At the r2SCAN level, Al2 Ni1 Pt2 Zn1 Zr3 in Amm2, orthorhombic shows a DOS at the Fermi level (SOC included) of 0.54 per eV per atom and an atomization energy per atom with SOC of 5.39 eV atom⁻¹.
According to r2SCAN, Cu2 Ge1 P2 Si1 Zr2 in P-4m2, tetragonal has an imaginary part of the interband dielectric function at 0.5 eV of 41, an imaginary part of the interband dielectric function at 0.75 eV of 35, an imaginary part of the interband dielectric function at 1 eV of 28, an imaginary part of the interband dielectric function at 1.25 eV of 21, an imaginary part of the interband dielectric function at 1.5 eV of 20 and an imaginary part of the interband dielectric function at 2 eV of 20.
At the r2SCAN+rVV10 level, Br3 Cl3 I1 Nb3 S1 in P3m1, trigonal shows an avg. Bader vol. (Nb) of 13.6 Å3, an avg. Bader vol. (S) of 25.8 Å3, an avg. Bader vol. (I) of 36.2 Å3, an avg. Bader vol. (Br) of 31.1 Å3 and an avg. Bader vol. (Cl) of 26.4 Å3.
According to r2SCAN + SOC, As2 In1 O8 Sc1 in I-4m2, tetragonal has a SOC-induced valence-band spin splitting of 0.00 meV and a conduction-electron spin splitting of 0.00 meV.
According to r2SCAN+U, F5 Np1 Tl1 in Immm, orthorhombic has a total magnetic moment per atom of 0.00 μB per atom.
According to r2SCAN, F1 Gd1 O3 Te1 in P2_1/m, monoclinic has a local magnetic moment on Gd of 6.85 μB.
At the HSE06 level, double perovskite Ba2MnWO6 shows a calculated minimum direct band gap of 3.28 eV and a calculated energy gap including spin-orbit interaction of 3.25 eV.
At the r2SCAN level, Ag1 Au1 La4 in P4/mcc, tetragonal shows a DOS at the Fermi level (SOC included) of 0.79 per eV per atom.